formula, functional, remark, result
reaction AlCpI* → AlI* + (Cp)* on Al/Ni-terminated NiAl(110), harmonic transition-state theory on optB88-vdW//rev-vdW-DF2, the same calculation in rev-vdW-DF2 missed its lab check on barriers; the saddle has no imaginary mode on a rigid slab, "log10 of the forward rate constant in s⁻¹ (200 °C) 3.7; log10 of the forward rate constant in s⁻¹ (300 °C) 5.1; log10 of the forward rate constant in s⁻¹ (400 °C) 6.0; log10 of the backward rate constant in s⁻¹ (300 °C, per site at unit coverages) 8.9"
NHNH* → NHN* + H* on Mo(111), harmonic transition-state theory on r2SCAN+rVV10//rev-vdW-DF2, the same calculation in rev-vdW-DF2 missed its lab check on barriers, "log10 of the forward rate constant in s⁻¹ (200 °C) 7.3; log10 of the forward rate constant in s⁻¹ (300 °C) 8.3; log10 of the forward rate constant in s⁻¹ (400 °C) 9.1; log10 of the backward rate constant in s⁻¹ (300 °C, per site at unit coverages) 2.2; log10 of the reaction probability per collision from the gas (300 °C) 0.0"